Computed values

monoclinic NiCo₂Fe₂ [C2/m] was studied in PET-OMat-S (machine-learned potential), where its formation enthalpy equals 0.01 eV atom⁻¹.

A free-standing 2D crystal of monoclinic MoW₂S₅Se [Cm] (thickness 1 layer) was studied in PBE+D3(BJ), where its formation enthalpy equals -0.81 eV atom⁻¹.

Within r²SCAN+rVV10, NbSn3S8 [P-3m1] (remark: doubtful: it includes the strain energy of another functional's geometry) is found to have a formation enthalpy of -0.68 eV atom⁻¹.

Within MACE-MPA-0+D3(BJ) (machine-learned potential), monoclinic Cd₄Mg₂SeTe₅ [Cm] is found to have a formation enthalpy of -0.55 eV atom⁻¹.

orthorhombic Pt₂Mo [Immm] was studied in PET-OMAD-S (machine-learned potential), where its formation enthalpy equals -0.40 eV atom⁻¹.

Within optB88-vdW, HfZr3O8 [C2/m] (remark: doubtful: it includes the strain energy of another functional's geometry) is found to have a formation enthalpy of -3.76 eV atom⁻¹.

Within r²SCAN+D3(BJ), orthorhombic Sb₂Se₃ [Pnma] (remark: doubtful: it includes the strain energy of another functional's geometry) is found to have a formation enthalpy of -0.28 eV atom⁻¹. In the lab, Sb2Se3 (Pnma) shows a formation enthalpy of -30.5 kcal/mol (298 K, high-temperature calorimetry).

Within MS2, a free-standing 2D crystal of monoclinic Ga₃InSe₄ [Cm] (thickness 1 layer) (remark: doubtful: it includes the strain energy of another functional's geometry) is found to have a formation enthalpy of -0.55 eV atom⁻¹.

orthorhombic Ni₄GeSi₃ [Pmm2] was studied in LDA (remark: doubtful: it includes the strain energy of another functional's geometry), where its formation enthalpy equals -0.45 eV atom⁻¹.

MgCdAl4O8 [F-43m] was studied in MACE-MPA-0+D3(BJ) (machine-learned potential), where its formation enthalpy equals -2.91 eV atom⁻¹.

A free-standing 2D crystal of monoclinic LaCI [C2/m] (thickness 1 layer) was studied in PET-OMat-S (machine-learned potential) (remark: doubtful: it includes the strain energy of another functional's geometry), where its formation enthalpy equals -1.02 eV atom⁻¹.

monoclinic Co₆Ir [C2/m] was studied in PBE (remark: doubtful: it includes the strain energy of another functional's geometry), where its formation enthalpy equals 0.06 eV atom⁻¹.

Within MACE-MPA-0 (machine-learned potential), rhombohedral NbBiCs₄Br₁₂ [R3̄m] is found to have a formation enthalpy of -1.48 eV atom⁻¹.

orthorhombic Ti₄La₂NaKO₁₂ [Imm2] was studied in RPBE (remark: doubtful: it includes the strain energy of another functional's geometry), where its formation enthalpy equals -2.83 eV atom⁻¹.

Within PBEsol, tetragonal NbHf₂VO₈ [I4̄] is found to have a formation enthalpy of -2.99 eV atom⁻¹.

Within LDA, trigonal GaIn₃Se₂S₂ [P3m1] (remark: doubtful: it includes the strain energy of another functional's geometry) is found to have a formation enthalpy of -0.54 eV atom⁻¹.